Computed values

PBEsol predicts that a MoN$_{4}$Ta$_{2}$W(0 1 0) slab (#8) (4.6 Å slab) has a D(E) averaged from about 0.2 eV below to about 0.2 eV above E$_{F}$ of 0.368 states/eV per atom.
LDA predicts that AgAl3 (P2/c) has a D(E) averaged from about 0.2 eV below to about 0.2 eV above E$_{F}$ of 0.361 states/eV per atom.
r2SCAN predicts that the (001) surface of Zr2N (P42/mnm) (4.9 Å film) has a D(E) averaged from about 0.2 eV below to about 0.2 eV above E$_{F}$ of 0.913 states/eV per atom.
PBEsol gives an Al$_{4}$Ni$_{3}$Pt(1 0 0) slab (#65) (14.6 Å slab) a D(E) averaged from about 0.2 eV below to about 0.2 eV above E$_{F}$ of 0.450 states/eV per atom.
SCAN predicts that a (111)-oriented film of Rh (t ≈ 9 Å, outermost Rh atoms replaced with Cu) has a D(E) averaged from about 0.2 eV below to about 0.2 eV above E$_{F}$ of 1.159 states/eV per atom.
PBEsol predicts that the (100) surface of CoAuSi2 (Pmn21) (7.0 Å film) has a D(E) averaged from about 0.2 eV below to about 0.2 eV above E$_{F}$ of 0.446 states/eV per atom.
LDA predicts that an AlCoCu(1 1 0) slab (#216) (7.7 Å slab) has a D(E) averaged from about 0.2 eV below to about 0.2 eV above E$_{F}$ of 0.950 states/eV per atom, a spin polarization around the Fermi energy of -64.82 % and a largest local spin magnetic moment μ$_{spin}$ of 1.562 Bohr magnetons.
PBE predicts that a (001)-oriented film of Al$_{2}$Ga (approx. thickness: 9 Å, orientation: {111} (parent cubic basis), substitution: Cd for outermost Al) has a D(E) averaged from about 0.2 eV below to about 0.2 eV above E$_{F}$ of 0.361 states/eV per atom.
AM05 predicts that rutile O$_{2}$V has a D(E) averaged from about 0.2 eV below to about 0.2 eV above E$_{F}$ of 0.538 states/eV per atom, a spin polarization around the Fermi energy of 73.07 % and a largest local spin magnetic moment μ$_{spin}$ of 0.776 Bohr magnetons.
r2SCAN+rVV10 gives a MoO$_{2}$(0 0 1) slab (#227) (4.1 Å slab) a D(E) averaged from about 0.2 eV below to about 0.2 eV above E$_{F}$ of 0.293 states/eV per atom.
PBEsol predicts that the (110) surface of RuCoAl2 (P4/mmm) (6.2 Å film) has a D(E) averaged from about 0.2 eV below to about 0.2 eV above E$_{F}$ of 1.077 states/eV per atom.
LDA predicts that ZrTiN2 (R-3m) has a D(E) averaged from about 0.2 eV below to about 0.2 eV above E$_{F}$ of 0.399 states/eV per atom.
PBE gives a CHf$_{2}$In MAX phase(10$\bar{1}$0) slab (#194) (11.5 Å slab) a D(E) averaged from about 0.2 eV below to about 0.2 eV above E$_{F}$ of 0.537 states/eV per atom.
PBEsol predicts that Pd3Cu (I4/mmm) has a D(E) averaged from about 0.2 eV below to about 0.2 eV above E$_{F}$ of 1.270 states/eV per atom and a mean carrier speed at the Fermi energy of 2.506 10⁵ m/s.
PBEsol predicts that a (0001)-oriented film of IrRu$_{2}$ (approximately 13 Å thick, {111} in cubic notation) has a D(E) averaged from about 0.2 eV below to about 0.2 eV above E$_{F}$ of 1.167 states/eV per atom.
PBE predicts that a (11$\bar{2}$0)-oriented film of CoNiSi$_{4}$ (approx. thickness: 9 Å, orientation: {110} (parent cubic basis), substitution: Ir for outermost Co) has a D(E) averaged from about 0.2 eV below to about 0.2 eV above E$_{F}$ of 0.336 states/eV per atom.
PW91 gives NdNi2Si2 (I4/mmm) a D(E) averaged from about 0.2 eV below to about 0.2 eV above E$_{F}$ of 3.299 states/eV per atom, a spin polarization around the Fermi energy of 74.64 % and a largest local spin magnetic moment μ$_{spin}$ of 3.114 Bohr magnetons.
r2SCAN predicts that Co$_{2}$MnPd (#99) has a D(E) averaged from about 0.2 eV below to about 0.2 eV above E$_{F}$ of 0.586 states/eV per atom, a mean carrier speed at the Fermi energy of 3.593 10⁵ m/s, a spin polarization around the Fermi energy of -50.70 % and a largest local spin magnetic moment μ$_{spin}$ of 3.713 Bohr magnetons.
PBE+D3(BJ) gives S$_{2}$Se$_{2}$SnV (#6) a D(E) averaged from about 0.2 eV below to about 0.2 eV above E$_{F}$ of 0.464 states/eV per atom, a spin polarization around the Fermi energy of 45.91 % and a largest local spin magnetic moment μ$_{spin}$ of 0.814 Bohr magnetons.
rev-vdW-DF2 predicts that a (001)-oriented film of CV (film thickness ~8 Å) has a D(E) averaged from about 0.2 eV below to about 0.2 eV above E$_{F}$ of 0.601 states/eV per atom.
PBE gives an IrRu(1 1 0) slab (#123) (5.7 Å slab) a D(E) averaged from about 0.2 eV below to about 0.2 eV above E$_{F}$ of 1.448 states/eV per atom.
PBEsol predicts that a (110) film of TiO2 (about 8 Å thick, with S for the outermost O) (remark: doubtful) has a D(E) averaged from about 0.2 eV below to about 0.2 eV above E$_{F}$ of 0.201 states/eV per atom.
WC gives MoPt2-type VPt2 (Immm) a D(E) averaged from about 0.2 eV below to about 0.2 eV above E$_{F}$ of 0.713 states/eV per atom and a mean carrier speed at the Fermi energy of 4.493 10⁵ m/s.
r2SCAN gives an AuCu3-type LaPd$_{3}$(1 1 1) slab (9.6 Å slab) a D(E) averaged from about 0.2 eV below to about 0.2 eV above E$_{F}$ of 0.299 states/eV per atom.